DFT results

Compound & Space group & Theory & Result \\
\hline
Zr2PtAu & P21/m, No. 11 & r2SCAN & unscreened plasma energy of free electrons 3.76 eV; least unscreened plasma energy over polarisations 2.71 eV; lowest plasmon 13.83 eV; plasmonic quality −ε1/ε2 at 633 nm 0.04; sunlight absorbed by an opaque piece 45 %; daylight through a 10 nm film 28 % \\
MgPtAuZn & I-4m2, No. 119 & r2SCAN & unscreened plasma energy of free electrons 7.46 eV; least unscreened plasma energy over polarisations 6.75 eV; plasmonic quality −ε1/ε2 at 633 nm 0.92; sunlight absorbed by an opaque piece 28 %; daylight through a 10 nm film 35 %; width of hyperbolic range 0.00 eV \\
SrCo2Zn3 & P6/mmm & r2SCAN & unscreened plasma energy of free electrons 3.16 eV; lowest plasmon 11.94 eV; plasmonic quality −ε1/ε2 at 633 nm 0.38; sunlight absorbed by an opaque piece 40 %; daylight through a 10 nm film 28 %; mean interband ε2 from 800 to 2500 nm 39 \\
Ta6W5Ge & Immm & r2SCAN & unscreened plasma energy of free electrons 4.05 eV; least unscreened plasma energy over polarisations 3.73 eV; lowest plasmon 23.13 eV; sunlight absorbed by an opaque piece 41 %; daylight through a 10 nm film 17 %; width of hyperbolic range 0.00 eV \\
LaMg5 & P6/mmm, No. 191 & r2SCAN & unscreened plasma energy of free electrons 3.49 eV; least unscreened plasma energy over polarisations 3.10 eV; lowest plasmon 10.36 eV; plasmonic quality −ε1/ε2 at 633 nm 0.79; sunlight absorbed by an opaque piece 33 %; daylight through a 10 nm film 27 % \\
Cu2Au8Zn & C2/m, No. 12 & r2SCAN & unscreened plasma energy of free electrons 7.84 eV; least unscreened plasma energy over polarisations 7.64 eV; plasmonic quality −ε1/ε2 at 633 nm 2.0; sunlight absorbed by an opaque piece 21 %; daylight through a 10 nm film 47 %; width of hyperbolic range 0.00 eV \\
SrPdAg3 & P21/m & r2SCAN & unscreened plasma energy of free electrons 4.19 eV; least unscreened plasma energy over polarisations 4.05 eV; plasmonic quality −ε1/ε2 at 633 nm 1.0; sunlight absorbed by an opaque piece 35 %; daylight through a 10 nm film 44 %; width of hyperbolic range 0.00 eV \\
Sr3Au2Al3 & Cmcm, No. 63 & r2SCAN & unscreened plasma energy of free electrons 3.36 eV; least unscreened plasma energy over polarisations 2.41 eV; lowest plasmon 9.76 eV; plasmonic quality −ε1/ε2 at 633 nm 0.40; sunlight absorbed by an opaque piece 41 %; daylight through a 10 nm film 39 % \\
Sc6O5N & C2/m, No. 12 & r2SCAN & unscreened plasma energy of free electrons 5.24 eV; least unscreened plasma energy over polarisations 4.61 eV; lowest plasmon 3.66 eV; width of clear window above plasmon 1.45 eV; plasmonic quality −ε1/ε2 at 633 nm 4.5; sunlight absorbed by an opaque piece 15 % \\
YMnRuC2 & I-4m2, No. 119 & r2SCAN & unscreened plasma energy of free electrons 3.92 eV; least unscreened plasma energy over polarisations 2.97 eV; lowest plasmon 12.76 eV; sunlight absorbed by an opaque piece 48 %; daylight through a 10 nm film 25 %; width of hyperbolic range 0.00 eV \\
Pd4Ge & Cmmm, No. 65 & r2SCAN & unscreened plasma energy of free electrons 5.28 eV; least unscreened plasma energy over polarisations 4.66 eV; plasmonic quality −ε1/ε2 at 633 nm 0.20; sunlight absorbed by an opaque piece 39 %; daylight through a 10 nm film 27 %; width of hyperbolic range 0.00 eV \\
CaYMg6 & Amm2, No. 38 & r2SCAN & unscreened plasma energy of free electrons 4.13 eV; least unscreened plasma energy over polarisations 3.96 eV; lowest plasmon 10.80 eV; plasmonic quality −ε1/ε2 at 633 nm 1.2; sunlight absorbed by an opaque piece 27 %; daylight through a 10 nm film 35 % \\
ScIr6Ga5 & Immm, No. 71 & r2SCAN & unscreened plasma energy of free electrons 3.38 eV; least unscreened plasma energy over polarisations 3.06 eV; lowest plasmon 19.82 eV; sunlight absorbed by an opaque piece 50 %; daylight through a 10 nm film 28 %; width of hyperbolic range 0.00 eV \\
Sc6MnP2 & P-62m, No. 189 & r2SCAN & unscreened plasma energy of free electrons 1.75 eV; least unscreened plasma energy over polarisations 1.37 eV; lowest plasmon 15.64 eV; sunlight absorbed by an opaque piece 51 %; daylight through a 10 nm film 38 %; width of hyperbolic range 0.00 eV \\
YHfPd4Al2 & P-6m2, No. 187 & r2SCAN & unscreened plasma energy of free electrons 4.70 eV; least unscreened plasma energy over polarisations 3.27 eV; lowest plasmon 13.53 eV; plasmonic quality −ε1/ε2 at 633 nm 0.28; sunlight absorbed by an opaque piece 41 %; daylight through a 10 nm film 48 % \\
TaW2Mo5 & I4/mmm & r2SCAN & unscreened plasma energy of free electrons 7.52 eV; lowest plasmon 15.43 eV; plasmonic quality −ε1/ε2 at 633 nm 0.03; sunlight absorbed by an opaque piece 36 %; daylight through a 10 nm film 17 %; width of hyperbolic range 0.00 eV \\
La2Mg4RhAu & Amm2 & r2SCAN & unscreened plasma energy of free electrons 2.96 eV; least unscreened plasma energy over polarisations 2.17 eV; lowest plasmon 11.10 eV; plasmonic quality −ε1/ε2 at 633 nm 0.16; sunlight absorbed by an opaque piece 39 %; daylight through a 10 nm film 25 % \\
Sr2FeGeO6 & Fm-3m, No. 225 & r2SCAN+U & unscreened plasma energy of free electrons 1.96 eV; sunlight absorbed by an opaque piece 72 %; daylight through a 10 nm film 81 %; mean interband ε2 from 800 to 2500 nm 9.7 \\
YScIr2 & Fm-3m, No. 225 & r2SCAN & unscreened plasma energy of free electrons 4.10 eV; lowest plasmon 12.59 eV; plasmonic quality −ε1/ε2 at 633 nm 0.91; sunlight absorbed by an opaque piece 36 %; daylight through a 10 nm film 46 %; mean interband ε2 from 800 to 2500 nm 58 \\
Ca2CuAu7 & P-4m2, No. 115 & r2SCAN & unscreened plasma energy of free electrons 4.82 eV; least unscreened plasma energy over polarisations 4.23 eV; lowest plasmon 9.97 eV; plasmonic quality −ε1/ε2 at 633 nm 0.41; sunlight absorbed by an opaque piece 38 %; daylight through a 10 nm film 39 % \\
La2Ni3AlGe4 & P-4m2, No. 115 & r2SCAN & unscreened plasma energy of free electrons 4.17 eV; least unscreened plasma energy over polarisations 2.37 eV; lowest plasmon 15.13 eV; sunlight absorbed by an opaque piece 47 %; daylight through a 10 nm film 29 %; width of hyperbolic range 0.00 eV \\
Ba2Sr3Al5Sn & P-6m2, No. 187 & r2SCAN & unscreened plasma energy of free electrons 2.37 eV; least unscreened plasma energy over polarisations 2.29 eV; lowest plasmon 10.86 eV; sunlight absorbed by an opaque piece 48 %; daylight through a 10 nm film 24 %; width of hyperbolic range 0.00 eV \\
ZrAu4 & I4/m, No. 87 & r2SCAN & unscreened plasma energy of free electrons 3.74 eV; least unscreened plasma energy over polarisations 3.34 eV; lowest plasmon 11.74 eV; plasmonic quality −ε1/ε2 at 633 nm 0.06; sunlight absorbed by an opaque piece 44 %; daylight through a 10 nm film 23 % \\
PdPt2Zn3 & P4/mmm, No. 123 & r2SCAN & unscreened plasma energy of free electrons 7.26 eV; least unscreened plasma energy over polarisations 6.54 eV; lowest plasmon 15.94 eV; plasmonic quality −ε1/ε2 at 633 nm 0.39; sunlight absorbed by an opaque piece 34 %; daylight through a 10 nm film 33 % \\